DFT results

Calculations on an ordered monolayer of the phosphonic acid C11H25O3P (R-PO(OH)2 → RPO3H* + H*, R = undecyl, H* on a surface anion) on bare rutile SnO2(110) with BEEF-vdW on rev-vdW-DF2 geometries (remark: this kind of calculation missed its lab check; sensitive to the slab's thickness; at one density or more, not every molecule is bonded to the surface; at one density or more, a proton has passed between the heads, so the equation gives their average form; at one density or more, protons moved, so the layer isn't quite the equation's product) yield a surface density that minimises the energy per adsorbed molecule (2.33, 3.11 and 4.66 compared) of 2.33 molecules/nm².

Calculations on a parallel bilayer of GaSe-type AlS on PtS2 midway between AbC AbbA and AbC BccB stacking (stacking listed bottom to top, anions in uppercase, layers strained to a common in-plane lattice constant) with HSE06-D3(BJ) on r²SCAN+rVV10 geometries (remark: not checked against measurements; sensitive to the layer spacing, which this method didn't relax) yield an energy relative to AbC AbbA stacking of 26.04 meV per unit cell.

Calculations on the band of the symmetric C-H stretch of CH3 bonded to Si (3 modes per cell) at the reacting site before the step O-SiMe3* + Al2Me6 → O-Al2Me5* + SiMe4 (earlier: SiMe3(NMe2) binds at O-H and loses NMe2 as HNMe2) on α-Al2O3(0001) (hydroxylated, bridging OH: 15.3 nm⁻²) (1.4 nm² per periodic cell) with r²SCAN+rVV10 (remark: not checked against measurements) yield an absolute IR intensity A per cell (E-field perpendicular to the surface) of 2.7 km/mol.

With HSE06 hybrid DFT, we obtain for Tc on Ti's site in rutile TiO2 (P42/mnm) (net spin 2 μB at charge -1 and 3 μB at charge -2) (remark: depends on the cell's size; the host also self-traps holes; such energies were too low in their lab check) a classical (Franck-Condon) emission energy for radiative hole capture at charge -2 of 2.16 eV.

With DD-PBE0 on r²SCAN geometries, we obtain for a single interstitial Mg atom in a-SnO2 (charge: +2, configurational average over supercells) (remark: not checked against measurements; a learned potential made the glass) an energy barrier to migrate 10 Å from the most stable site of 2.75 eV.

Calculations on a single Ar atom inserted into amorphous TiN (in one cell, at the highest saddle of the easiest endless path, with nearby atoms N 2.36, N 2.37, Ti 2.37, Ti 2.39, Ti 2.48, N 2.55, N 2.60, Ti 2.72 Å away, without zero-point energy) with RPBE on rescaled r²SCAN geometries (remark: not checked against measurements; the glass itself settled at a site, which makes this unsure; a most stable site has a host atom moved to another place, and a lower one may have been missed; for H in metallic glasses such barriers are mostly above the measured ones; a learned potential made the glass) yield an activation energy of the diffusion coefficient of 4.91 eV.

Calculations on Co substituting for Al at the Σ5 (210)[001] symmetric tilt grain boundary in CsCl-type NiAl (5.45 solute atoms per nm²) with r2SCAN meta-GGA yield a min. Co-Ni interatomic distance, d_min of 2.50 angstrom, a min. Co-Al interatomic distance, d_min of 2.65 angstrom, a shortest Co–Co interatomic distance of 2.86 angstrom, a net atomic charge of the Co solute from Bader analysis of -0.18 e, a normal expansion relative to the clean grain boundary of -0.14 angstrom and a moment on the Co solute atom of 1.77 Bohr magnetons.

Calculations on an O atom (bonded to 2 Ga and 1 Zn; 3.06 Å from the defect) at an O vacancy (charge +2; the missing O was bonded to 2 In, 1 Ga and 1 Zn; nearest metals In at 2.5 Å, Zn at 2.5 Å, In at 2.6 Å, Ga at 3.1 Å and Ga at 3.1 Å) in amorphous In-Ga-Zn oxide (In:Ga:Zn = 3:2:1) with r2SCAN meta-GGA (remark: not checked against measurements; a learned potential made the glass; without the cell's charged background, about 0.2 eV higher per unit of positive charge; with the core hole its sign may differ) yield an initial-state O 1s binding energy relative to the average for oxygen in the defect-free film of -0.67 eV and an initial-state ΔBE(O 1s) vs. the same atom without the defect of -0.14 eV.